{"compound": "Ga2VO4", "space_group": "P4122", "system": "temperature: 300, grain: 50", "method": "Boltzmann equation in PET-OMat, on a structure that the potential relaxed and DFT didn't", "remark": "without scattering by spins", "lattice thermal conductivity along b at 300 K by the Boltzmann equation in a learned potential [W/(m K)]": 17.57, "lattice thermal conductivity along c at 300 K by the Boltzmann equation in a learned potential [W/(m K)]": 18.52, "mean lattice thermal conductivity in grains of 50 nm at 300 K by the Boltzmann equation in a learned potential [W/(m K)]": 6.51}
{"compound": "Y₆Pt₂C (yttrium platinum carbide)", "space_group": "P2₁/c, no. 14", "system": "temperature: 300", "method": "Boltzmann equation in PET-OMat, on a structure that the potential relaxed and DFT didn't", "remark": "without scattering by electrons; metallic, and in good metals electrons carry most of the heat; the lattice part leaves out scattering by electrons, so may be too high", "lattice thermal conductivity along b at 300 K by the Boltzmann equation in a learned potential [W/(m K)]": 0.95, "lattice thermal conductivity along c at 300 K by the Boltzmann equation in a learned potential [W/(m K)]": 0.92}
{"compound": "Cu₂CoSiO₅", "space_group": "C2/m, no. 12", "system": "temperature: 300", "method": "Boltzmann equation in PET-OMat, on a structure that the potential relaxed and DFT didn't", "remark": "without scattering by spins", "lattice thermal conductivity along b at 300 K by the Boltzmann equation in a learned potential [W/(m K)]": 2.17, "lattice thermal conductivity along c at 300 K by the Boltzmann equation in a learned potential [W/(m K)]": 3.99}
{"compound": "Mg₄VO₅ (magnesium vanadium oxide)", "space_group": "C2/m, no. 12", "system": "temperature: 300", "method": "Boltzmann equation in PET-OMat, on a structure that the potential relaxed and DFT didn't", "remark": "without scattering by spins", "lattice thermal conductivity along b at 300 K by the Boltzmann equation in a learned potential [W/(m K)]": 25.17, "lattice thermal conductivity along c at 300 K by the Boltzmann equation in a learned potential [W/(m K)]": 18.04}
{"compound": "CaV₃O₈ (calcium vanadium oxide)", "space_group": "P2₁/m, no. 11", "system": "temperature: 300", "method": "Boltzmann equation in PET-OMat, on a structure that the potential relaxed and DFT didn't", "remark": "without scattering by spins", "lattice thermal conductivity along b at 300 K by the Boltzmann equation in a learned potential [W/(m K)]": 3.37, "lattice thermal conductivity along c at 300 K by the Boltzmann equation in a learned potential [W/(m K)]": 1.91}
{"compound": "orthorhombic CrVO4", "space_group": "Cmcm", "system": "temperature: 300, grain: 50", "method": "Boltzmann equation in PET-OMat, on a structure that the potential relaxed and DFT didn't", "remark": "without scattering by spins", "lattice thermal conductivity along b at 300 K by the Boltzmann equation in a learned potential [W/(m K)]": 20.43, "lattice thermal conductivity along c at 300 K by the Boltzmann equation in a learned potential [W/(m K)]": 22.67, "mean lattice thermal conductivity in grains of 50 nm at 300 K by the Boltzmann equation in a learned potential [W/(m K)]": 10.31}
{"compound": "Sc3AsTe3", "space_group": "P21/m", "system": "temperature: 300", "method": "Boltzmann equation in PET-MAD, on a structure that the potential relaxed and DFT didn't", "remark": "without scattering by electrons", "lattice thermal conductivity along b at 300 K by the Boltzmann equation in a learned potential [W/(m K)]": 5.18, "lattice thermal conductivity along c at 300 K by the Boltzmann equation in a learned potential [W/(m K)]": 3.28}
{"compound": "Mg₂AlCr₃S₈ (magnesium aluminum chromium sulfide)", "space_group": "R3̄m, no. 166", "system": "temperature: 300", "method": "Boltzmann equation in PET-OMat, on a structure that the potential relaxed and DFT didn't", "remark": "without scattering by spins", "lattice thermal conductivity along b at 300 K by the Boltzmann equation in a learned potential [W/(m K)]": 13.50, "lattice thermal conductivity along c at 300 K by the Boltzmann equation in a learned potential [W/(m K)]": 13.56}
{"compound": "PdIr₂F₉ (palladium iridium fluoride)", "space_group": "P1̄, no. 2", "system": "temperature: 300", "method": "Boltzmann equation in PET-OMat, on a structure that the potential relaxed and DFT didn't", "remark": "without scattering by electrons or spins", "lattice thermal conductivity along b at 300 K by the Boltzmann equation in a learned potential [W/(m K)]": 7.06, "lattice thermal conductivity along c at 300 K by the Boltzmann equation in a learned potential [W/(m K)]": 5.33}
{"compound": "Sn₅Te₆ (tin telluride)", "space_group": "C2/m, no. 12", "system": "temperature: 300", "method": "Boltzmann equation in PET-MAD, on a structure that the potential relaxed and DFT didn't", "remark": "without scattering by electrons; metallic, and in good metals electrons carry most of the heat; the lattice part leaves out scattering by electrons, so may be too high", "lattice thermal conductivity along b at 300 K by the Boltzmann equation in a learned potential [W/(m K)]": 1.09, "lattice thermal conductivity along c at 300 K by the Boltzmann equation in a learned potential [W/(m K)]": 1.43}
{"compound": "La₂GeS", "space_group": "I4₁/amd, no. 141", "system": "temperature: 300", "method": "Boltzmann equation in PET-MAD, on a structure that the potential relaxed and DFT didn't", "remark": "without scattering by electrons; metallic, and in good metals electrons carry most of the heat; the lattice part leaves out scattering by electrons, so may be too high", "lattice thermal conductivity along b at 300 K by the Boltzmann equation in a learned potential [W/(m K)]": 4.75, "lattice thermal conductivity along c at 300 K by the Boltzmann equation in a learned potential [W/(m K)]": 3.99}
{"compound": "BaCuInF₇ (barium copper indium fluoride)", "space_group": "C2/c, no. 15", "system": "temperature: 300", "method": "Boltzmann equation in PET-OMat, on a structure that the potential relaxed and DFT didn't", "remark": "without scattering by spins", "lattice thermal conductivity along b at 300 K by the Boltzmann equation in a learned potential [W/(m K)]": 1.25, "lattice thermal conductivity along c at 300 K by the Boltzmann equation in a learned potential [W/(m K)]": 1.25}